- fcc Cu(111) junction with an H areal density of 12 × 10¹⁸ m⁻² between the two Cu leads, aligned leads with parallel close-packed rows, layers given bottom to top: r2SCAN (remark: this method missed its lab check; an idealized interface) minimum work of separation 1.81 J/m2
- Σ61 (11 1 0)[001] symmetric tilt grain boundary in bcc Ta: r2SCAN (remark: not checked against measurements) interfacial work of separation 4.56 J/m2
- Σ83 (992)[1-10] symmetric tilt grain boundary in bcc Mo: RPBE (remark: not checked against measurements) interfacial work of separation 3.89 J/m2
- Σ31 (51-60) twin boundary in WC-type TaN: r2SCAN (remark: not checked against measurements; a lower structure may exist) interfacial work of separation 3.74 J/m2
- asymmetric Σ3 [11̄0] tilt boundary joining the (551̄) and (117) planes of two body-centred cubic tungsten grains: PBEsol (remark: not checked against measurements) interfacial work of separation 6.08 J/m2
- the (213) twin boundary in θ-CuAl2: PBEsol (remark: not checked against measurements; may depend on the cell's size) interfacial work of separation 2.42 J/m2
- CsCl-type NiAl(110) with 6.9 C/nm² at its interface with another CsCl-type NiAl(110), lower layer first, close-packed rows parallel: PBEsol (remark: the same calculation in r2SCAN missed its lab check; an idealized interface; a lower structure may exist) minimum work of separation 2.84 J/m2
- hcp-Ti symmetric tilt GB, GB plane (112̄4), tilt axis [11̄00]: r2SCAN (remark: not checked against measurements; r2SCAN puts another bulk phase lower; the work of separation may be too high; may not be converged; may depend on the cell's size; the boundary is a wide layer) interfacial work of separation 3.77 J/m2
- Σ41 (443)[1-10] symmetric tilt grain boundary in CsCl-type RuAl: r2SCAN (remark: not checked against measurements) interfacial work of separation 4.23 J/m2
- the Σ51 (117)[1-10] symmetric tilt grain boundary in rock-salt HfN: RPBE (remark: not checked against measurements; the cut leaves faces that lie above the crystal's plain ones; may depend on the cell's size) interfacial work of separation 1.97 J/m2
- Σ9 (114)[1-10] symmetric tilt grain boundary in fluorite NiSi2: PBEsol (remark: not checked against measurements; a lower structure may exist; may depend on the cell's size) interfacial work of separation 2.66 J/m2
- the D513 Ni2Al3(11-20) / 7.4 O atoms per nm² / D513 Ni2Al3(11-20) junction, listed from the bottom up, close-packed rows parallel: PBEsol (remark: the same calculation in r2SCAN missed its lab check; an idealized interface; a lower structure may exist) minimum work of separation 2.88 J/m2
- the (11-22)[1-100] symmetric tilt grain boundary in hcp Hf: PBEsol (remark: not checked against measurements; the boundary is a wide layer) interfacial work of separation 3.91 J/m2
- Σ21 (4-21)[11-2] symmetric tilt grain boundary in rock-salt TiC: PBEsol (remark: not checked against measurements) interfacial work of separation 3.66 J/m2
- [112̄] symmetric tilt GB Σ21(42̄1) of FCC gold: RPBE (remark: not checked against measurements) interfacial work of separation 1.05 J/m2
- Σ27 (115)[1-10] symmetric tilt grain boundary in fluorite CoSi2: PBEsol (remark: not checked against measurements; may include another fault beside the boundary; a lower structure may exist) interfacial work of separation 4.02 J/m2
- symmetric Σ59 [11̄0] (553) tilt grain boundary of fcc-Ir: r2SCAN (remark: not checked against measurements) interfacial work of separation 4.05 J/m2
- Σ21 (111) twist grain boundary in diamond-cubic Si: r2SCAN (remark: not checked against measurements; the cut leaves faces that lie above the crystal's plain ones) interfacial work of separation 2.74 J/m2
- the Σ33 (714)[11-2] symmetric tilt grain boundary in bcc Nb: PBEsol (remark: not checked against measurements) interfacial work of separation 3.77 J/m2
- D022 Al3Nb(112) / 7.3 Cl atoms per nm² / D022 Al3Nb(112) junction, layers from bottom to top, close-packed rows in parallel, the two leads related by a twin: r2SCAN (remark: this method missed its lab check; an idealized interface; it has moments that may be an artifact) minimum work of separation 0.27 J/m2
- hcp-Ru symmetric tilt GB, GB plane (303̄5), tilt axis [12̄10]: r2SCAN (remark: not checked against measurements) interfacial work of separation 5.12 J/m2
- the Σ3 (11-1)/(-1-15)[1-10] asymmetric tilt grain boundary in fcc Ag: PBEsol (remark: not checked against measurements; a lower structure may exist; may depend on the cell's size; the boundary is a wide layer) interfacial work of separation 1.71 J/m2
- Σ13 (320)[001] symmetric tilt grain boundary in rock-salt TiN: PBEsol (remark: not checked against measurements) interfacial work of separation 2.27 J/m2
- the Σ5 (001) twist grain boundary in diamond-cubic C: HSE06 (remark: not checked against measurements) interfacial work of separation 8.22 J/m2